[r2SCAN meta-GGA] Li₂MoTe₃ in Cmc2₁: D_calc = 5.21 g/cm3, decomposition energy (negative if stable) = 56 meV per atom, cohesive energy E_c = 3.29 eV/atom, N(E_F) = 0.22 per eV per atom
[r2SCAN meta-GGA] Nb₆Mn₆ZnGaSi₄ in P3: mean atomic volume = 14.9 Å^3/atom
[r2SCAN meta-GGA] Sr₂AlSbO₅ in P2₁2₁2₁: total magnetic moment per atom = 0.00 Bohr magnetons per atom
[r2SCAN meta-GGA] Lu₂RuO₅ in P2₁2₁2₁: mean atomic volume = 12.0 Å^3/atom
[r2SCAN meta-GGA] Ir₂SiO₇ in P2₁: D_calc = 7.13 g/cm3, decomposition energy (negative if stable) = 121 meV per atom, cohesive energy E_c = 5.24 eV/atom, N(E_F) = 0.33 per eV per atom
[r2SCAN meta-GGA] Zr3MoN6 in P21: ΔH_f = -1.33 eV/atom
[diffusion Monte Carlo on cohesion (with LDA's fixed nodes)] CaCl2F8 in P4/mcc: diffusion Monte Carlo cohesive energy = 2.41 eV/atom
[r2SCAN+rVV10] Cu₃SnO₄ in C2/m: total magnetic moment per atom = 0.00 Bohr magnetons per atom
[r2SCAN meta-GGA] Mn3Al9Si in P63/mmc: mean atomic volume = 14.3 Å^3/atom
[r2SCAN+U] NiCr2O4 in I41/amd: ΔH_f = -2.03 eV/atom; vs lab value: NiCr2O4 (phase not stated): formation enthalpy = -328.42 kcal/mol (298 K)
[r2SCAN meta-GGA] Ti₂VGa in P4/mmm, (1 1 0) surface: surface energy = 2.06 J/m2
[r2SCAN+U] Cu₂NiHfO₆ in R3: total magnetic moment per atom = 0.20 Bohr magnetons per atom